1. oxidative-addition channel of the gas-phase Ir(acac)(CO)₂ + CH₃CH₂I reaction leading to Ir(C₂H₅)(acac)I(CO)₂, acac: acetylacetonate: transition-state theory with Eckart tunneling on ωB97M-V//ωB97X-D3(BJ) (remark: this method missed its lab check on rates; may be far slower at low pressure; backside and radical paths weren't searched) log10 of the reaction probability per collision (100 °C, high-pressure limit) -29.6, log10 of the reaction probability per collision (200 °C, high-pressure limit) -24.6, log10 of the reaction probability per collision (300 °C, high-pressure limit) -21.2, log10 of the reaction probability per collision (400 °C, high-pressure limit) -18.9
2. a-Al₂O₃ slab with 7.2 surface OH per nm², reaction [C4H9O3P]H* + MoO2Cl2 → [C4H9O3P]MoO2Cl* + HCl at a full inhibitor layer of butylphosphonic acid (bound by BuPO3H2 + OH* → PC4H10O3* + H2O; 5.4 per nm²), less one molecule per cell,, 1.11 nm² supercell, gas pressure 10 Pa: transition-state theory on r²SCAN+rVV10 (remark: not checked against measurements; no saddle was found; one patch of a glass that a learned potential made; the products lie above the transition state; the reference layer relaxed to a lower form; the slab has a lower form; with estimated vibrations) log10 of the reaction probability per collision (400 °C) -2.7
3. protolytic elimination of HCl from WO₂Cl₂ + HI to form WO₂ClI in the gas phase: transition-state theory with Eckart tunneling on ωB97M-V//ωB97X-D3(BJ) (remark: this method missed its lab check on rates) log10 of the reaction probability per collision (100 °C, high-pressure limit) -13.5, log10 of the reaction probability per collision (200 °C, high-pressure limit) -11.5, log10 of the reaction probability per collision (300 °C, high-pressure limit) -10.1, log10 of the reaction probability per collision (400 °C, high-pressure limit) -9.2
4. gas-phase conversion of InCl₃ to In(SiHCl₂)Cl₂ via silylation by SiH₂Cl₂ with release of HCl: transition-state theory with Eckart tunneling on ωB97M-V//ωB97X-D3(BJ) (remark: not checked against measurements) log10 of the reaction probability per collision (100 °C, high-pressure limit) -26.7, log10 of the reaction probability per collision (200 °C, high-pressure limit) -22.2, log10 of the reaction probability per collision (300 °C, high-pressure limit) -19.2, log10 of the reaction probability per collision (400 °C, high-pressure limit) -17.0
5. a-HfO₂ slab with 6.7 surface OH per nm², reaction O-H* + Zr(NMe2)4 → O-Zr(NMe2)3* + HNMe2 (Zr(NMe2)4 = tetrakis(dimethylamido)zirconium), 1.19 nm² supercell, gas pressure 10 Pa: transition-state theory on HSE06-D3(BJ)//r²SCAN+rVV10 (remark: r2SCAN+rVV10 missed its lab check on sticking probabilities; an upper limit; no saddle was found; one patch of a glass that a learned potential made; with estimated vibrations) log10 of the reaction probability per collision (250 °C) 0.0
6. the gas-phase protolysis MoH2Cp2 + HCl → MoH2CpCl + CpH: transition-state theory with Eckart tunneling on ωB97M-V//ωB97X-D3(BJ) (remark: this method missed its lab check on rates) log10 of the reaction probability per collision (100 °C, high-pressure limit) -21.0, log10 of the reaction probability per collision (200 °C, high-pressure limit) -17.4, log10 of the reaction probability per collision (300 °C, high-pressure limit) -15.0, log10 of the reaction probability per collision (400 °C, high-pressure limit) -13.4
7. gas-phase oxygen transfer Ir(C2H4)Cp + N2O → IrO(C2H4)Cp + N2: transition-state theory with Eckart tunneling on ωB97M-V//ωB97X-D3(BJ) (remark: this method missed its lab check on rates; spin-contaminated) log10 of the reaction probability per collision (100 °C, high-pressure limit) -9.7, log10 of the reaction probability per collision (200 °C, high-pressure limit) -8.7, log10 of the reaction probability per collision (300 °C, high-pressure limit) -8.0, log10 of the reaction probability per collision (400 °C, high-pressure limit) -7.4
8. gas-phase reaction HfCp2Cl2 + SiF(OH)(OSiH3)2 → Hf(OSiF(OSiH3)2)Cp2Cl + HCl, second reactant: a molecular model of a silanol beside a fluoride; surface modeled: silica: transition-state theory with Eckart tunneling on ωB97M-V//ωB97X-D3(BJ) (remark: not checked against measurements; overstated, as the saddle lies below the reactants) log10 of the reaction probability per collision (100 °C, high-pressure limit) -8.3, log10 of the reaction probability per collision (200 °C, high-pressure limit) -8.4, log10 of the reaction probability per collision (300 °C, high-pressure limit) -8.4, log10 of the reaction probability per collision (400 °C, high-pressure limit) -8.4
9. gas-phase abstraction reaction of H atoms with AlH(CH₃)₂ to give Al(CH₃)₂ and H₂: transition-state theory with Eckart tunneling on ωB97M-V//ωB97X-D3(BJ) (remark: in ωB97M-V at 300 °C it's limited by collisions, so only an upper bound; overstated, as the saddle lies below the reactants) log10 of the reaction probability per collision (100 °C, high-pressure limit) 0.0, log10 of the reaction probability per collision (200 °C, high-pressure limit) -0.1, log10 of the reaction probability per collision (300 °C, high-pressure limit) -0.3, log10 of the reaction probability per collision (400 °C, high-pressure limit) -0.5
10. pristine Mo(110), reaction MoCl5 → MoCl4* + Cl* at a full inhibitor layer of bis(dimethylamino)dimethylsilane (bound by SiMe2(NMe2)2 → SiC6H17N2* + ½ H2; 2.0 per nm²), less one molecule per cell,, 1.54 nm² supercell, gas pressure 10 Pa: transition-state theory on r²SCAN+rVV10 (remark: not checked against measurements; an upper limit; with estimated vibrations) log10 of the reaction probability per collision (400 °C) 0.0
11. amorphous MoO3 with 4.1 OH per nm² (a model of molybdenum's native oxide), reaction [C4H9O3P]H* + HfCl4 → [C4H9O3P]HfCl3* + HCl at a full inhibitor layer of butylphosphonic acid (bound by BuPO3H2 + OH* → PC4H10O3* + H2O; 3.4 per nm²), 1.46 nm² cell, gas at 10 Pa: transition-state theory on r²SCAN+rVV10 (remark: not checked against measurements; from a constrained structure, not a true saddle; one patch of a glass that a learned potential made; with estimated vibrations) log10 of the reaction probability per collision (250 °C) 0.0
12. pristine W(110), reaction [C4H10O3P]H* + MoCl5 → [C4H10O3P]MoCl4* + HCl at a full inhibitor layer of butylphosphonic acid (bound by BuPO3H2 → PC4H10O3* + ½ H2; 5.4 per nm²), 1.48 nm² supercell, gas pressure 10 Pa: transition-state theory on optB88-vdW//r²SCAN+rVV10 (remark: not checked against measurements; each molecule is taken to wait as the bound ion; from a constrained structure, not a true saddle; with estimated vibrations) log10 of the reaction probability per collision (400 °C) -11.7
13. gas-phase protolysis Ru(C2H5)Cp(CO)2 + HI → Ru(C2H5)I(CO)2 + CpH: transition-state theory with Eckart tunneling on ωB97M-V//ωB97X-D3(BJ) (remark: this method missed its lab check on rates) log10 of the reaction probability per collision (100 °C, high-pressure limit) -20.3, log10 of the reaction probability per collision (200 °C, high-pressure limit) -17.0, log10 of the reaction probability per collision (300 °C, high-pressure limit) -14.8, log10 of the reaction probability per collision (400 °C, high-pressure limit) -13.2
14. gas-phase oxidative addition of H₂O to Rh(CH₂CHCH₂)(CO)₂ to form RhH(CH₂CHCH₂)(OH)(CO)₂: transition-state theory with Eckart tunneling on ωB97M-V//ωB97X-D3(BJ) (remark: this method missed its lab check on rates; may be far slower at low pressure) log10 of the reaction probability per collision (100 °C, high-pressure limit) -29.1, log10 of the reaction probability per collision (200 °C, high-pressure limit) -23.9, log10 of the reaction probability per collision (300 °C, high-pressure limit) -20.5, log10 of the reaction probability per collision (400 °C, high-pressure limit) -18.0
15. the gas-phase ligand exchange GaF3 + SiH2Cl2 → GaHF2 + SiHCl2F: transition-state theory with Eckart tunneling on ωB97M-V//ωB97X-D3(BJ) (remark: not checked against measurements) log10 of the reaction probability per collision (100 °C, high-pressure limit) -5.9, log10 of the reaction probability per collision (200 °C, high-pressure limit) -5.8, log10 of the reaction probability per collision (300 °C, high-pressure limit) -5.7, log10 of the reaction probability per collision (400 °C, high-pressure limit) -5.6
16. gas-phase activation of NH₃ by Ir(Me-amd)(CO) to give the oxidative addition product IrH(Me-amd)(NH₂)(CO), Me-amd: N,N'-dimethylacetamidinate: transition-state theory with Eckart tunneling on ωB97M-V//ωB97X-D3(BJ) (remark: this method missed its lab check on rates; overstated, as the saddle lies below the reactants; may be far slower at low pressure) log10 of the reaction probability per collision (100 °C, high-pressure limit) 0.0, log10 of the reaction probability per collision (200 °C, high-pressure limit) -0.3, log10 of the reaction probability per collision (300 °C, high-pressure limit) -0.8, log10 of the reaction probability per collision (400 °C, high-pressure limit) -1.3
17. gas-phase abstraction reaction of H atoms with Ti(CH₃)Cl₃ to give Ti(CH₃)Cl₂ and HCl: transition-state theory with Eckart tunneling on ωB97M-V//ωB97X-D3(BJ) (remark: not checked against measurements; a far lower saddle may exist) log10 of the reaction probability per collision (100 °C, high-pressure limit) -3.8, log10 of the reaction probability per collision (200 °C, high-pressure limit) -3.4, log10 of the reaction probability per collision (300 °C, high-pressure limit) -3.1, log10 of the reaction probability per collision (400 °C, high-pressure limit) -2.9
18. exchange reaction SiCl₄(g) + Al(C₂H₅)₃(g) → SiCl₃CH₂CH₃(g) + Al(C₂H₅)₂Cl(g): transition-state theory with Eckart tunneling on ωB97M-V//ωB97X-D3(BJ) (remark: not checked against measurements) log10 of the reaction probability per collision (100 °C, high-pressure limit) -16.8, log10 of the reaction probability per collision (200 °C, high-pressure limit) -14.6, log10 of the reaction probability per collision (300 °C, high-pressure limit) -13.1, log10 of the reaction probability per collision (400 °C, high-pressure limit) -12.1
19. gas-phase addition of CH₃OH to MoO₂Cl₂ to form MoO(CH₃O)(OH)Cl₂: transition-state theory with Eckart tunneling on ωB97M-V//ωB97X-D3(BJ) (remark: not checked against measurements; may be far slower at low pressure) log10 of the reaction probability per collision (100 °C, high-pressure limit) -14.4, log10 of the reaction probability per collision (200 °C, high-pressure limit) -12.6, log10 of the reaction probability per collision (300 °C, high-pressure limit) -11.4, log10 of the reaction probability per collision (400 °C, high-pressure limit) -10.5
20. gas-phase reaction HfCp2Cl2 + HOSiH2OSiH2OH → Hf(OSiH2OSiH2OH)Cp2Cl + HCl, path: proton relay through the neighboring OH; second reactant: a molecular model of a pair of neighbouring silanols; surface modeled: silica: transition-state theory with Eckart tunneling on ωB97M-V//ωB97X-D3(BJ) (remark: not checked against measurements; the direct proton transfer may be lower) log10 of the reaction probability per collision (100 °C, high-pressure limit) -10.0, log10 of the reaction probability per collision (200 °C, high-pressure limit) -9.6, log10 of the reaction probability per collision (300 °C, high-pressure limit) -9.4, log10 of the reaction probability per collision (400 °C, high-pressure limit) -9.3
21. gas-phase reaction SiCl(CH3)3 + cyclo[OSiH2OSiH2] → Si(CH3)3(OSiH2OSiH2Cl), second reactant: a molecular model of a siloxane ring of two Si; surface modeled: silica: transition-state theory with Eckart tunneling on ωB97M-V//ωB97X-D3(BJ) (remark: not checked against measurements) log10 of the reaction probability per collision (100 °C, high-pressure limit) -15.0, log10 of the reaction probability per collision (200 °C, high-pressure limit) -13.0, log10 of the reaction probability per collision (300 °C, high-pressure limit) -11.7, log10 of the reaction probability per collision (400 °C, high-pressure limit) -10.7
22. protolytic elimination of H₂ from SiH₂Cl₂ + CH₃CH(CH₃)OH to form SiHCl₂OCH(CH₃)₂ in the gas phase: transition-state theory with Eckart tunneling on ωB97M-V//ωB97X-D3(BJ) (remark: this method missed its lab check on rates) log10 of the reaction probability per collision (100 °C, high-pressure limit) -19.9, log10 of the reaction probability per collision (200 °C, high-pressure limit) -17.1, log10 of the reaction probability per collision (300 °C, high-pressure limit) -15.3, log10 of the reaction probability per collision (400 °C, high-pressure limit) -13.9
23. protolytic elimination of HF from TaF₅ + HI to form TaF₄I in the gas phase: transition-state theory with Eckart tunneling on ωB97M-V//ωB97X-D3(BJ) (remark: this method missed its lab check on rates) log10 of the reaction probability per collision (100 °C, high-pressure limit) -9.2, log10 of the reaction probability per collision (200 °C, high-pressure limit) -8.0, log10 of the reaction probability per collision (300 °C, high-pressure limit) -7.2, log10 of the reaction probability per collision (400 °C, high-pressure limit) -6.6
24. protolytic elimination of H₂ from SiH₂Cl₂ + H₂O₂ to form SiHCl₂OOH in the gas phase: transition-state theory with Eckart tunneling on ωB97M-V//ωB97X-D3(BJ) (remark: this method missed its lab check on rates) log10 of the reaction probability per collision (100 °C, high-pressure limit) -22.9, log10 of the reaction probability per collision (200 °C, high-pressure limit) -19.3, log10 of the reaction probability per collision (300 °C, high-pressure limit) -16.9, log10 of the reaction probability per collision (400 °C, high-pressure limit) -15.1
25. clean TiN(100), reaction Ru(dmbd)(CO)3 → Ru(CO)3* + dmbd* (Ru(dmbd)(CO)3 = tricarbonyl(2,3-dimethylbutadiene)ruthenium) at a full inhibitor layer of pyridine (bound by pyridine → C5H4N* + ½ H2; 4.5 per nm²), 1.78 nm² supercell, gas pressure 10 Pa: transition-state theory on r²SCAN+rVV10 (remark: not checked against measurements; from a constrained structure, not a true saddle; with estimated vibrations) log10 of the reaction probability per collision (250 °C) -59.6
26. the gas-phase protolysis SiCl4 + (CH3)3CNH2 → SiCl3NHC(CH3)3 + HCl: transition-state theory with Eckart tunneling on ωB97M-V//ωB97X-D3(BJ) (remark: this method missed its lab check on rates) log10 of the reaction probability per collision (100 °C, high-pressure limit) -13.1, log10 of the reaction probability per collision (200 °C, high-pressure limit) -11.6, log10 of the reaction probability per collision (300 °C, high-pressure limit) -10.6, log10 of the reaction probability per collision (400 °C, high-pressure limit) -9.9
27. exchange reaction NbCl₅(g) + Al(C₂H₅)₃(g) → Nb(C₂H₅)Cl₄(g) + Al(C₂H₅)₂Cl(g): transition-state theory with Eckart tunneling on ωB97M-V//ωB97X-D3(BJ) (remark: not checked against measurements; in ωB97M-V at 300 °C it's limited by collisions, so only an upper bound; overstated, as the saddle lies below the reactants) log10 of the reaction probability per collision (100 °C, high-pressure limit) 0.0, log10 of the reaction probability per collision (200 °C, high-pressure limit) 0.0, log10 of the reaction probability per collision (300 °C, high-pressure limit) -0.1, log10 of the reaction probability per collision (400 °C, high-pressure limit) -0.5
28. gas-phase ligand exchange Ru(Me-amd)2(CO)2 + Si2H6 → RuH(Me-amd)(CO)2 + CH3NC(CH3)N(CH3)SiH2SiH3, Me-amd: N,N'-dimethylacetamidinate: transition-state theory with Eckart tunneling on ωB97M-V//ωB97X-D3(BJ) (remark: not checked against measurements) log10 of the reaction probability per collision (100 °C, high-pressure limit) -17.5, log10 of the reaction probability per collision (200 °C, high-pressure limit) -15.4, log10 of the reaction probability per collision (300 °C, high-pressure limit) -13.9, log10 of the reaction probability per collision (400 °C, high-pressure limit) -12.8
29. protonolysis channel of the gas-phase MoCl₄ + (CH₃)₂NNH₂ reaction leading to Mo(CH₃N(CH₃)NH)Cl₃ + HCl: transition-state theory with Eckart tunneling on ωB97M-V//ωB97X-D3(BJ) (remark: this method missed its lab check on rates; overstated, as the saddle lies below the reactants) log10 of the reaction probability per collision (100 °C, high-pressure limit) -1.7, log10 of the reaction probability per collision (200 °C, high-pressure limit) -2.6, log10 of the reaction probability per collision (300 °C, high-pressure limit) -3.1, log10 of the reaction probability per collision (400 °C, high-pressure limit) -3.4
30. the gas-phase abstraction ZnCl2 + CH3 → ZnCl + CH3Cl: transition-state theory with Eckart tunneling on ωB97M-V//ωB97X-D3(BJ) log10 of the reaction probability per collision (100 °C, high-pressure limit) -16.5, log10 of the reaction probability per collision (200 °C, high-pressure limit) -13.5, log10 of the reaction probability per collision (300 °C, high-pressure limit) -11.6, log10 of the reaction probability per collision (400 °C, high-pressure limit) -10.2
31. the gas-phase protolysis Rh(CH2CHCH2)(CO)2 + HCl → RhCl(CO)2 + CH3CHCH2: transition-state theory with Eckart tunneling on ωB97M-V//ωB97X-D3(BJ) (remark: this method missed its lab check on rates; a lower saddle may exist) log10 of the reaction probability per collision (100 °C, high-pressure limit) -14.0, log10 of the reaction probability per collision (200 °C, high-pressure limit) -12.0, log10 of the reaction probability per collision (300 °C, high-pressure limit) -10.6, log10 of the reaction probability per collision (400 °C, high-pressure limit) -9.6
32. exchange reaction MoO₂I₂(g) + Zn(C₂H₅)₂(g) → MoO₂(C₂H₅)I(g) + Zn(C₂H₅)I(g): transition-state theory with Eckart tunneling on ωB97M-V//ωB97X-D3(BJ) (remark: not checked against measurements) log10 of the reaction probability per collision (100 °C, high-pressure limit) -7.7, log10 of the reaction probability per collision (200 °C, high-pressure limit) -7.5, log10 of the reaction probability per collision (300 °C, high-pressure limit) -7.4, log10 of the reaction probability per collision (400 °C, high-pressure limit) -7.3